Compound & Space group & System & Method & Remark & Result \\
\hline
tricalcium silicate & P6$_{3}$mc & electrons & HSE06 with spin–orbit coupling & - & maximum power factor per unit relaxation time (PF/τ) at 300 K 2.9 ×10¹⁰ W/(m K² s); maximum power factor per unit relaxation time (PF/τ) at 600 K 8.0 ×10¹⁰ W/(m K² s); maximum power factor per unit relaxation time (PF/τ) at 900 K 14 ×10¹⁰ W/(m K² s) \\
MgHfPt2Sb2 & I-42d & electrons & r2SCAN with spin–orbit coupling & The undoped crystal's own electrons and holes change the coefficient by 10 μV/K or more up to 10¹⁸ per cm³ at 300 K, up to 10¹⁹ at 600 K and up to 10²⁰ at 900 K, and the second set's often at heavier doping and lower temperature too. Those values, of which some even have their sign reversed, hang on the gap, and on giving electrons and holes the same relaxation time. HSE06 gives these bands a gap of 0.07 eV & maximum power factor per unit relaxation time (PF/τ) at 300 K 2.3 ×10¹⁰ W/(m K² s); maximum power factor per unit relaxation time (PF/τ) at 600 K 10 ×10¹⁰ W/(m K² s); maximum power factor per unit relaxation time (PF/τ) at 900 K 25 ×10¹⁰ W/(m K² s) \\
SrSnS$_{2}$ & P2$_{1}$/c & electrons & r2SCAN with spin–orbit coupling & - & maximum PF/τ at 300 K with a Seebeck coefficient of at least 100 μV/K in magnitude 9.2 ×10¹⁰ W/(m K² s) \\
BaSrSn & Pnma & electrons & HSE06 with spin–orbit coupling & - & maximum power factor per unit relaxation time (PF/τ) at 300 K 6.2 ×10¹⁰ W/(m K² s); maximum power factor per unit relaxation time (PF/τ) at 600 K 18 ×10¹⁰ W/(m K² s); maximum power factor per unit relaxation time (PF/τ) at 900 K 31 ×10¹⁰ W/(m K² s) \\
beta-indium sulfide & - & holes & r2SCAN with spin–orbit coupling & - & maximum power factor per unit relaxation time (PF/τ) at 300 K 10 ×10¹⁰ W/(m K² s); maximum power factor per unit relaxation time (PF/τ) at 600 K 12 ×10¹⁰ W/(m K² s); maximum power factor per unit relaxation time (PF/τ) at 900 K 14 ×10¹⁰ W/(m K² s) \\
Ba$_{3}$Bi$_{2}$O$_{8}$ & R$\bar{3}$m & electrons & HSE06 with spin–orbit coupling & - & maximum power factor per unit relaxation time (PF/τ) at 300 K 2.5 ×10¹⁰ W/(m K² s); maximum power factor per unit relaxation time (PF/τ) at 600 K 6.8 ×10¹⁰ W/(m K² s); maximum power factor per unit relaxation time (PF/τ) at 900 K 12 ×10¹⁰ W/(m K² s) \\
SrInTaO$_{5}$ & C2/c & holes & HSE06 with spin–orbit coupling & - & maximum power factor per unit relaxation time (PF/τ) at 300 K 13 ×10¹⁰ W/(m K² s); maximum power factor per unit relaxation time (PF/τ) at 600 K 22 ×10¹⁰ W/(m K² s); maximum power factor per unit relaxation time (PF/τ) at 900 K 26 ×10¹⁰ W/(m K² s) \\
calcium tetrafluoroborate & C2/m & holes & HSE06 with spin–orbit coupling & The holes are so heavy that they may hop rather than move in bands, which the calculation assumes & maximum power factor per unit relaxation time (PF/τ) at 300 K 8.0 ×10¹⁰ W/(m K² s); maximum power factor per unit relaxation time (PF/τ) at 600 K 7.4 ×10¹⁰ W/(m K² s); maximum power factor per unit relaxation time (PF/τ) at 900 K 6.4 ×10¹⁰ W/(m K² s) \\
Re$_{4}$Si$_{7}$ & Cm & holes & HSE06 with spin–orbit coupling & - & maximum PF/τ at 300 K with a Seebeck coefficient of at least 100 μV/K in magnitude 6.2 ×10¹⁰ W/(m K² s) \\
In$_{2}$GeTe$_{4}$ & I$\bar{4}$ & electrons & HSE06 with spin–orbit coupling & - & maximum power factor per unit relaxation time (PF/τ) at 300 K 19 ×10¹⁰ W/(m K² s); maximum power factor per unit relaxation time (PF/τ) at 600 K 46 ×10¹⁰ W/(m K² s); maximum power factor per unit relaxation time (PF/τ) at 900 K 69 ×10¹⁰ W/(m K² s) \\
Ag$_{3}$InGa$_{2}$Se$_{6}$ & I$\bar{4}$ & holes & r2SCAN with spin–orbit coupling & The undoped crystal's own electrons and holes change the coefficient by 10 μV/K or more up to 10¹⁹ per cm³ at 900 K, and the second set's often at heavier doping and lower temperature too. Those values, of which some even have their sign reversed, hang on the gap, and on giving electrons and holes the same relaxation time. r2SCAN usually makes a gap too narrow. HSE06 gives these bands a gap of 1.21 eV & maximum power factor per unit relaxation time (PF/τ) at 300 K 6.0 ×10¹⁰ W/(m K² s); maximum power factor per unit relaxation time (PF/τ) at 600 K 16 ×10¹⁰ W/(m K² s); maximum power factor per unit relaxation time (PF/τ) at 900 K 23 ×10¹⁰ W/(m K² s) \\
Ba$_{2}$CaIn$_{2}$O$_{6}$ & I4/mmm & electrons & r2SCAN with spin–orbit coupling & - & maximum power factor per unit relaxation time (PF/τ) at 300 K 2.7 ×10¹⁰ W/(m K² s); maximum power factor per unit relaxation time (PF/τ) at 600 K 7.9 ×10¹⁰ W/(m K² s); maximum power factor per unit relaxation time (PF/τ) at 900 K 14 ×10¹⁰ W/(m K² s) \\
ordered Ba$_{0.5}$Sr$_{0.5}$O$_{2}$ & C2/m & holes & r2SCAN with spin–orbit coupling & - & maximum power factor per unit relaxation time (PF/τ) at 300 K 16 ×10¹⁰ W/(m K² s); maximum power factor per unit relaxation time (PF/τ) at 600 K 42 ×10¹⁰ W/(m K² s); maximum power factor per unit relaxation time (PF/τ) at 900 K 59 ×10¹⁰ W/(m K² s) \\
Mg$_{2}$TiGeN$_{4}$ & Pmn2$_{1}$ & holes & HSE06 with spin–orbit coupling & - & maximum PF/τ at 300 K with a Seebeck coefficient of at least 100 μV/K in magnitude 11 ×10¹⁰ W/(m K² s) \\
Lu(OH)$_{2}$Cl & P2$_{1}$/m & electrons & r2SCAN with spin–orbit coupling & - & maximum power factor per unit relaxation time (PF/τ) at 300 K 4.4 ×10¹⁰ W/(m K² s); maximum power factor per unit relaxation time (PF/τ) at 600 K 13 ×10¹⁰ W/(m K² s); maximum power factor per unit relaxation time (PF/τ) at 900 K 22 ×10¹⁰ W/(m K² s) \\
ordered Hg$_{0.25}$Cd$_{0.75}$Te & P$\bar{4}$m2 & electrons & HSE06 with spin–orbit coupling & - & maximum power factor per unit relaxation time (PF/τ) at 300 K 1.0 ×10¹⁰ W/(m K² s); maximum power factor per unit relaxation time (PF/τ) at 600 K 2.8 ×10¹⁰ W/(m K² s); maximum power factor per unit relaxation time (PF/τ) at 900 K 5.1 ×10¹⁰ W/(m K² s) \\